Calculated properties

[r²SCAN on HSE06 geometries] α-quartz O2Si in P3221, complex formed by a substitutional zirconium impurity at the silicon site and a substitutional sulfur impurity at the oxygen site, charge -1, spin 1/2, about C1 symmetry, nucleus: Si with 3 O at 1.63 Å and 1 S at 2.02 Å, 3.37 Å from the atom with the most spin (remark: the isotropic part lacks core polarization): isotropic HFCC of ²⁹Si = -0.38 MHz, ²⁹Si anisotropic hyperfine parameter b (with A∥ = a + 2b) = -2.53 MHz
[r²SCAN with semicore states] amorphous In-Ga-Zn oxide (In:Ga:Zn = 2:1:2), In atom (bonded to 5 O at 2.06 to 2.35 Å), defect-free, quenched sample 5 (remark: such values missed their lab check, which had only other elements; a learned potential made the glass): quadrupole coupling constant C_Q of ¹¹⁵In = -244 MHz
[HSE06] monoclinic O2Zr, complex formed by an oxygen vacancy and a substitutional titanium impurity at the zirconium site, charge +1, spin 1/2, on the O site with 3 Zr at a mean 2.09 Å, about C1 symmetry, nucleus: O with 1 Ti at 2.02 Å and 3 Zr at 2.15 to 2.27 Å, 2.02 Å from the atom with the most spin: smallest-magnitude principal value of the ¹⁷O hyperfine tensor = 2.61 MHz, ¹⁷O HFC principal value Aii (second largest in magnitude) = 3.05 MHz, principal component of A(¹⁷O) with the largest absolute value = -6.31 MHz, core-polarization contribution to the ¹⁷O isotropic hyperfine coupling constant = 0.84 MHz
[optB88-vdW//rev-vdW-DF2] CO* → C* + O* on CO-precovered Ir(111) (7.8 CO/nm²), in-plane cell area 1.03 nm² (remark: the same calculation in rev-vdW-DF2 missed its lab check on clean surfaces' barriers; the layer rearranges into a higher form than its reference, and a lower one may exist): activation barrier relative to the adsorbed reactant = 3.42 eV, reverse activation barrier from the separately adsorbed products = 1.89 eV, ETS relative to the gas-phase reactant = 1.81 eV, ETS(covered) − ETS(clean), both relative to the gas phase = 0.72 eV
[rev-vdW-DF2] Ru(C2H5)Cp(CO)2 adsorbed on Ru(10-11) (remark: some starts fell apart, so it may be short-lived): d(C–H) in the adsorbate = 1.15 Å
[HSE06 ΔSCF on r²SCAN+rVV10 geometries] fluorinated monoclinic HfO2(-111), with 18.3 F per nm², N atom (bonded to 2 C and Ta; N-C 1.45 to 1.46 Å, N-Ta 1.94 Å; one of 2 alike) of intact adsorbed Ta(NMe2)5, coverage 0.76 per nm² (remark: not checked against measurements; the surface is metastable, as it has a lower form; a bond of the surface opens): nitrogen 1s core-level binding-energy shift relative to N bonded to 2 C and Ta in gaseous Ta[N(CH3)2]5, mean of 5 atoms of this kind = 3.66 eV
[r²SCAN on r²SCAN+rVV10 geometries] fluorinated silica glass (SiOF) at 7 at.% F (simulated as Si36F8O68), reaction Si-O + H2S → Si-SH + H-O of one molecule with one Si-O bond, at one 1.59 Å bond picked as typical, with the attacked Si bonded to 1 F and 3 O, and the leaving O to 2 Si at an angle of 153° to the bond (remark: the same calculation in r2SCAN+rVV10 missed its lab check on reaction energies; the glass is a bond-switching model; the attacked bond doesn't fully break): ΔE_rxn (vs. free molecule + empty glass, negative = favourable) = 1.65 eV
[r²SCAN+rVV10] CoSi2(111) (Si/Co/Si trilayer termination) + 8.2 Br/nm² (adsorbed on the bare surface), surface area of 1.10 nm² per cell (remark: from a provisional projection): average Br–Si ICOHP of added Br bonded to 1 Si = -6.50 eV, ⟨ICOBI⟩(Br–Si), added Br, CN_Si = 1 = 0.91
[optB88-vdW//rev-vdW-DF2] *Hf(NH2)F4 → *Hf(NH2)F3 + *F on the Hf/N-terminated HfN(100) facet (remark: the same calculation in rev-vdW-DF2 missed its lab check): activation barrier relative to the adsorbed reactant = 1.33 eV
[DD-PBE0 on HSE06 geometries] alpha-Al2O3, complex formed by a substitutional silicon impurity at the aluminum site and a substitutional calcium impurity at the aluminum site, charge -1, spin 1/2, about C1 symmetry, nucleus: Ca with 6 O at 2.06 to 2.29 Å, part of the defect, 3.1 Å from the atom with the most spin (remark: this charge is never the stable one; the isotropic part lacks core polarization): isotropic ⁴³Ca hyperfine coupling a = -0.02 MHz, anisotropic ⁴³Ca hyperfine constant b (A∥ = a + 2b) = -0.10 MHz
[HSE06] wurtzite AlN, complex formed by a nitrogen vacancy and a substitutional hafnium impurity at the aluminum site, total magnetization (μB): 1 for q = -1, 0 for q = -2: mass-weighted atomic displacement between the relaxed -1 and -2 charge states = 1.24 amu^½ Å, maximum ionic displacement between the -1 and -2 charge states = 0.10 Å
[r2SCAN] Ta in Im-3m, He migration by the interstitial mechanism, at the highest saddle for diffusion in three dimensions, He next to 3 Ta: minimum He-Ta distance = 1.92 Å, distance between the He atom and the closest Ta site of the perfect lattice = 1.69 Å, jump length of He = 1.17 Å
[rev-vdW-DF2] the reaction MoCp2Cl* → MoCp2* + Cl* on Mo(110): Mo–Cl distance in the transition state, breaking bond = 3.77 Å, imaginary frequency of the transition state (magnitude, rigid slab) = 55 cm-1, net QTAIM charge on the adsorbate in the transition state = -2.61 e, ΔZPE‡ (forward) = -0.01 eV
[r2SCAN] amorphous In-Zn oxide (In:Zn = 2:1), O atom (bonded to 3 In and 1 Zn; 3.45 Å from the defect) at an O vacancy (charge +2; the missing O was bonded to 4 In and 1 Zn; nearest metals Zn at 2.3 Å, In at 2.4 Å, In at 2.4 Å, In at 2.5 Å and In at 2.8 Å) (remark: not checked against measurements; a learned potential made the glass; includes a lasting rearrangement of the glass; without the cell's charged background, about 0.2 eV higher per unit of positive charge; with the core hole its sign may differ): initial-state O 1s core-level binding energy shift relative to the O average in the defect-free film = -0.06 eV, O 1s binding energy shift in the initial-state approximation, relative to the same atom without the defect = -0.20 eV
[r²SCAN+rVV10 on rescaled r²SCAN geometries] Ni3Si in Pm-3m, He trapped at a vacancy of Ni (remark: not checked against measurements): log10 of the vacancy concentration per host atom required to trap 50% of the He at 100 °C = -40.7, log10 of the vacancy concentration per host atom required to trap 50% of the He at 400 °C = -22.5, log10 of the vacancy concentration per host atom required to trap 50% of the He at 800 °C = -14.0
[transition-state theory with Eckart tunneling on ωB97M-V//ωB97X-D3(BJ)] gas-phase ligand exchange Sc(acac)3 + BH3 → ScH(acac)2 + BH2OC(CH3)(CHC(CH3)(O)), acac: acetylacetonate (remark: not checked against measurements): log10 of the fraction of collisions leading to reaction at 100 °C (high-pressure limit) = -18.7, log10 of the fraction of collisions leading to reaction at 200 °C (high-pressure limit) = -15.8, log10 of the fraction of collisions leading to reaction at 300 °C (high-pressure limit) = -14.0, log10 of the fraction of collisions leading to reaction at 400 °C (high-pressure limit) = -12.6